We ran DFT-r2SCAN on InGaSn (#69) and found that its D(EF) is 0.42 per eV per atom.
We ran DFT-r2SCAN on V₁₁Al (#71) and found that its D(EF) is 1.25 per eV per atom.